First-principles data

Task: estimate the PET-MAD-S 1.6+D3(BJ) (machine-learned potential) result for monoclinic W₄S₅Se₃ in Cm, #8 (Cm order with 35% unlike pairs).
Answer: enthalpy of formation -0.86 eV per atom

Q: What does MACE-MPA-0 (machine-learned potential) give for trigonal VMoN₂ in P3̄m1, #164?
A: The enthalpy of formation is -0.68 eV per atom.

Q: What does DFT (PBEsol) give for ZrSi3O8 in C2?
A: The enthalpy of formation is -2.86 eV per atom.

Task: estimate the SevenNet-0 (machine-learned potential) result for monoclinic Fe₂GaSb in P2₁, #4.
Answer: enthalpy of formation -0.01 eV per atom

Task: estimate the PET-OMat-S (machine-learned potential) result for Cs2GeSnI6 in P4/m.
Answer: enthalpy of formation -1.01 eV per atom

Q: What does DFT (PBEsol) give for tetragonal PbZr₂CGe₂ in I4̄m2, #119?
A: The enthalpy of formation is 0.05 eV per atom.

Q: What does vdW-DF-C09 give for CoPtAgAl in P4mm (remark: doubtful: it includes the strain energy of another functional's geometry)?
A: The enthalpy of formation is -0.14 eV per atom.

Task: estimate the rVV10 result for rhombohedral Ge₂Si₃C₃Sn₂ in R3m, #160 (remark: doubtful: it includes the strain energy of another functional's geometry).
Answer: enthalpy of formation 0.39 eV per atom

Task: estimate the DFT (PBE) result for monoclinic TaNbO₅ in P2₁/m, #11 (remark: doubtful: it includes the strain energy of another functional's geometry).
Answer: enthalpy of formation -2.76 eV per atom

Q: What does DFT (PBE) give for trigonal Cu₂MgHfO₄ in P3̄m1, #164?
A: The enthalpy of formation is -1.81 eV per atom.

Task: estimate the DFT (LDA) result for AsScSeTe2 in R3m.
Answer: enthalpy of formation -0.77 eV per atom

Task: estimate the DFT (PBE) result for tetragonal Cd₂SbI in P4/mmm, #123.
Answer: enthalpy of formation -0.14 eV per atom

Task: estimate the rev-vdW-DF2 result for monoclinic HfPtTe₄ in P2/m, #10.
Answer: enthalpy of formation -0.48 eV per atom

Q: What does MACE-MPA-0 (machine-learned potential) give for trigonal Ru₂Ni in P3̄m1, #164?
A: The enthalpy of formation is 0.14 eV per atom.

Task: estimate the DFT (PBE) result for Tb2Pt3Ni4In16 in Cmmm.
Answer: enthalpy of formation -0.34 eV per atom

Task: estimate the PET-OMat-S (machine-learned potential) result for trigonal WMo₂ReS₈ in P3m1, #156 (remark: doubtful: it includes the strain energy of another functional's geometry).
Answer: enthalpy of formation -0.70 eV per atom